the fourth transition state in the aqueous cleavage of the Si-O bond of Si(OSi(OH)3)F2-OSi(OH)3 (a cluster model of SiO2) by water (helped by H3PO4) (3 further explicit waters, etchant at 1 mol/L, associative path; at this point: Si-O breaks) was studied in ωB97M-V/SMD//B3LYP-D4, where its Si–O(leaving group) Wiberg bond index equals 0.22, its intrinsic atomic orbital partial charge on the central silicon atom equals 2.03 e and its intrinsic atomic orbital (IAO) charge of the departing oxygen equals -0.87 e.

Within ωB97M-V/SMD//B3LYP-D4, Si(GeH3)3–OH in aqueous solution (before any attack on the bond shown by the dash) is found to have a Si–O(leaving group) Wiberg bond index of 0.74, an intrinsic atomic orbital partial charge on the central silicon atom of 0.64 e, an intrinsic atomic orbital (IAO) charge of the departing oxygen of -0.90 e, a highest occupied molecular orbital (HOMO) energy of -9.041 eV and a lowest virtual orbital energy εL (possibly a diffuse state) of 0.870 eV.

the first transition state in the aqueous cleavage of the Si-O bond of Si(OH)3-OSi(CH3)3 (a cluster model of a silylated oxide or low-k film) by water (3 further explicit waters, in pure water, associative path; at this point: Si-O forms and 2 H transfers) was studied in ωB97M-V/SMD//B3LYP-D4, where its Si–O(leaving group) Wiberg bond index equals 0.59, its intrinsic atomic orbital partial charge on the central silicon atom equals 1.86 e, its intrinsic atomic orbital (IAO) charge of the departing oxygen equals -1.03 e and its Si-O WBO (bond being formed) equals 0.51.

the intermediate in the aqueous cleavage of the Si-O bond of Si(SiH3)3-OH (a cluster model of silicon) by OH⁻ (3 further explicit waters, etchant at 1 mol/L, associative path; at this point: adduct) was studied in ωB97M-V/SMD//B3LYP-D4, where its Si–O(leaving group) Wiberg bond index equals 0.68, its intrinsic atomic orbital partial charge on the central silicon atom equals 0.78 e and its intrinsic atomic orbital (IAO) charge of the departing oxygen equals -0.92 e.

TS1 for H3PO4 cleavage of the Si-O bond in Si(CH3)F2-OSiH3, a cluster model of low-k organosilicate glass, in water (3 further explicit waters, etchant at 1 mol/L, associative path; at this point: Si-O forms) was studied in ωB97M-V/SMD//B3LYP-D4, where its Si–O(leaving group) Wiberg bond index equals 0.71, its intrinsic atomic orbital partial charge on the central silicon atom equals 1.88 e, its intrinsic atomic orbital (IAO) charge of the departing oxygen equals -1.00 e and its Si-O WBO (bond being formed) equals 0.23.

Within ωB97M-V/SMD//B3LYP-D4, the fourth transition state in the aqueous cleavage of the Si-O bond of SiF3-OSi(OH)3 (a cluster model of SiO2) by HF (4 further explicit waters, etchant at 1 mol/L, associative path; at this point: Si-O breaks) is found to have a Si–O(leaving group) Wiberg bond index of 0.04, an intrinsic atomic orbital partial charge on the central silicon atom of 2.06 e and an intrinsic atomic orbital (IAO) charge of the departing oxygen of -0.92 e.

Within ωB97M-V/SMD//B3LYP-D4, the first intermediate in the aqueous cleavage of the Si-O bond of Si(NH2)(OH)2-OSiH3 (a cluster model of silicon oxynitride) by HO2⁻ (keeping its O-O bond) (3 further explicit waters, etchant at 1 mol/L, associative path; at this point: adduct) is found to have a Si–O(leaving group) Wiberg bond index of 0.50, an intrinsic atomic orbital partial charge on the central silicon atom of 1.81 e and an intrinsic atomic orbital (IAO) charge of the departing oxygen of -1.02 e.

the second transition state in the aqueous cleavage of the Si-O bond of Si(OH)2-O in the ring Si(OH)2O(SiH2O)2 (a cluster model of strained SiO2) by H2PO4⁻ (3 further explicit waters, etchant at 1 mol/L, associative path; at this point: Si-O breaks and H transfer) was studied in ωB97M-V/SMD//B3LYP-D4, where its Si–O(leaving group) Wiberg bond index equals 0.28, its intrinsic atomic orbital partial charge on the central silicon atom equals 1.89 e and its intrinsic atomic orbital (IAO) charge of the departing oxygen equals -1.02 e.

Within ωB97M-V/SMD//B3LYP-D4, TS2 for cleavage of the Si–O bond of the SiO2 model cluster Si(OH)3-OSi(OH)3 by HF in water (6 further explicit waters, etchant at 1 mol/L, associative path; at this point: H transfer) is found to have a Si–O(leaving group) Wiberg bond index of 0.41, an intrinsic atomic orbital partial charge on the central silicon atom of 1.92 e and an intrinsic atomic orbital (IAO) charge of the departing oxygen of -0.92 e.

Within ωB97M-V/SMD//B3LYP-D4, the first transition state in the aqueous cleavage of the Si-O bond of Si(OH)2-O in the ring Si(OH)2O(SiH2O)3 (a cluster model of SiO2) by F⁻ with NH4⁺ (3 further explicit waters, etchant at 1 mol/L, its parts already together, associative path; at this point: Si-F forms) is found to have a Si–O(leaving group) Wiberg bond index of 0.64, an intrinsic atomic orbital partial charge on the central silicon atom of 1.91 e, an intrinsic atomic orbital (IAO) charge of the departing oxygen of -1.02 e and a Si-F WBO (bond being formed) of 0.20.

Within ωB97M-V/SMD//B3LYP-D4, the first transition state in the aqueous cleavage of the Si-O bond of Si(OH)2-O in the ring Si(OH)2O(SiH2O)3 (a cluster model of SiO2) by H2F3⁻ (3 further explicit waters, etchant at 1 mol/L, associative path; at this point: Si-F forms and H transfer) is found to have a Si–O(leaving group) Wiberg bond index of 0.70, an intrinsic atomic orbital partial charge on the central silicon atom of 1.91 e, an intrinsic atomic orbital (IAO) charge of the departing oxygen of -1.01 e and a Si-F WBO (bond being formed) of 0.23.

Within ωB97M-V/SMD//B3LYP-D4, the third transition state in the aqueous cleavage of the Si-O bond of Si(OH)3-OSi(CH3)3 (a cluster model of a silylated oxide or low-k film) by H3PO4 (3 further explicit waters, etchant at 1 mol/L, associative path; at this point: H transfer) is found to have a Si–O(leaving group) Wiberg bond index of 0.48, an intrinsic atomic orbital partial charge on the central silicon atom of 1.89 e and an intrinsic atomic orbital (IAO) charge of the departing oxygen of -0.86 e.

the second transition state in the aqueous cleavage of the Si-O bond of SiF-O at a corner of the cube Si8O12, whose other corners bear H (a cluster model of SiO2) by HF2⁻ (3 further explicit waters, etchant at 1 mol/L, associative path; at this point: Si-F forms and H transfer) was studied in ωB97M-V/SMD//B3LYP-D4, where its Si–O(leaving group) Wiberg bond index equals 0.54, its intrinsic atomic orbital partial charge on the central silicon atom equals 1.93 e, its intrinsic atomic orbital (IAO) charge of the departing oxygen equals -1.00 e and its Si-F WBO (bond being formed) equals 0.20.

Within ωB97M-V/SMD//B3LYP-D4, the intermediate in the aqueous cleavage of the Si-O bond of Si(OSiH3)2(OH)-OH (a cluster model of SiO2) by acid hydrolysis with H3O⁺ (3 further explicit waters, etchant at 1 mol/L, associative path; at this point: adduct) is found to have a Si–O(leaving group) Wiberg bond index of 0.37, an intrinsic atomic orbital partial charge on the central silicon atom of 1.90 e and an intrinsic atomic orbital (IAO) charge of the departing oxygen of -0.69 e.

the second transition state in the aqueous cleavage of the Si-O bond of Si(CH2Cl)(CH3)2-OSiH3 (a cluster model of a silylated oxide or low-k film) by F⁻ (3 further explicit waters, etchant at 1 mol/L, associative path; at this point: Si-O breaks) was studied in ωB97M-V/SMD//B3LYP-D4, where its Si–O(leaving group) Wiberg bond index equals 0.18, its intrinsic atomic orbital partial charge on the central silicon atom equals 1.58 e and its intrinsic atomic orbital (IAO) charge of the departing oxygen equals -1.03 e.

Within ωB97M-V/SMD//B3LYP-D4, the first transition state in the aqueous cleavage of the Si-O bond of Si(OSiH3)3-OH (a cluster model of SiO2) by water (helped by NH4⁺) (3 further explicit waters, etchant at 1 mol/L, associative path; at this point: Si-O forms and 2 H transfers) is found to have a Si–O(leaving group) Wiberg bond index of 0.67, an intrinsic atomic orbital partial charge on the central silicon atom of 1.85 e, an intrinsic atomic orbital (IAO) charge of the departing oxygen of -0.86 e and a Si-O WBO (bond being formed) of 0.48.

Within ωB97M-V/SMD//B3LYP-D4, TS4 for the aqueous cleavage of the Si-O bond in the SiF3-OSi(OH)3 cluster model of SiO2 by HF2⁻ (4 further explicit waters, etchant at 1 mol/L, associative path; at this point: Si-O breaks) is found to have a Si–O(leaving group) Wiberg bond index of 0.03, an intrinsic atomic orbital partial charge on the central silicon atom of 2.09 e and an intrinsic atomic orbital (IAO) charge of the departing oxygen of -0.93 e.

the third transition state in the aqueous cleavage of the Si-O bond of Si(NH2)(OH)2-OSiH3 (a cluster model of silicon oxynitride) by HF2⁻ with NH4⁺ (3 further explicit waters, etchant at 1 mol/L, its parts already together, associative path; at this point: Si-O breaks) was studied in ωB97M-V/SMD//B3LYP-D4, where its Si–O(leaving group) Wiberg bond index equals 0.11, its intrinsic atomic orbital partial charge on the central silicon atom equals 1.93 e and its intrinsic atomic orbital (IAO) charge of the departing oxygen equals -1.04 e.

the third transition state of the Si-O bond rupture mechanism in the wet etching of SiO2 by aqueous HF2⁻ (cluster model SiF3-OSiH3) (6 further explicit waters, etchant at 1 mol/L, associative path; at this point: H transfer) was studied in ωB97M-V/SMD//B3LYP-D4, where its Si–O(leaving group) Wiberg bond index equals 0.43, its intrinsic atomic orbital partial charge on the central silicon atom equals 2.00 e and its intrinsic atomic orbital (IAO) charge of the departing oxygen equals -0.89 e.

the third transition state in the aqueous cleavage of the Si-O bond of Si(NH2)(OH)2-OSiH3 (a cluster model of silicon oxynitride) by H2F3⁻ (3 further explicit waters, etchant at 1 mol/L, associative path; at this point: H transfer) was studied in ωB97M-V/SMD//B3LYP-D4, where its Si–O(leaving group) Wiberg bond index equals 0.42, its intrinsic atomic orbital partial charge on the central silicon atom equals 1.89 e and its intrinsic atomic orbital (IAO) charge of the departing oxygen equals -0.91 e.

Within ωB97M-V/SMD//B3LYP-D4, the fourth intermediate in the aqueous cleavage of the Si-O bond of SiF3-OSn(OH)3 (a cluster model of a silicate of Sn) by F⁻ (3 further explicit waters, etchant at 1 mol/L, associative path; at this point: adduct) is found to have a Si–O(leaving group) Wiberg bond index of 0.43, an intrinsic atomic orbital partial charge on the central silicon atom of 1.97 e and an intrinsic atomic orbital (IAO) charge of the departing oxygen of -0.84 e.

the third intermediate in the aqueous cleavage of the Si-O bond of Si(OH)3-OH by H3PO4 (4 further explicit waters, etchant at 1 mol/L, associative path; at this point: adduct) was studied in ωB97M-V/SMD//B3LYP-D4, where its Si–O(leaving group) Wiberg bond index equals 0.31, its intrinsic atomic orbital partial charge on the central silicon atom equals 1.89 e and its intrinsic atomic orbital (IAO) charge of the departing oxygen equals -0.71 e.

the second transition state in the aqueous cleavage of the Si-O bond of Si(CH2OH)(OH)2-OSiH3 (a cluster model of a low-k film or a silane's monolayer) by water (3 further explicit waters, in pure water, associative path; at this point: Si-O breaks and H transfer) was studied in ωB97M-V/SMD//B3LYP-D4, where its Si–O(leaving group) Wiberg bond index equals 0.35, its intrinsic atomic orbital partial charge on the central silicon atom equals 1.76 e and its intrinsic atomic orbital (IAO) charge of the departing oxygen equals -0.91 e.

the second intermediate in the aqueous cleavage of the Si-O bond of Si(OH)3-OGe(OH)3 (a cluster model of SiGe's oxide) by HF with H3PO4 (3 further explicit waters, etchant at 1 mol/L, its parts already together, associative path; at this point: adduct) was studied in ωB97M-V/SMD//B3LYP-D4, where its Si–O(leaving group) Wiberg bond index equals 0.38, its intrinsic atomic orbital partial charge on the central silicon atom equals 1.94 e, its intrinsic atomic orbital (IAO) charge of the departing oxygen equals -0.81 e and its Si-F Wiberg bond order (new bond) equals 0.54.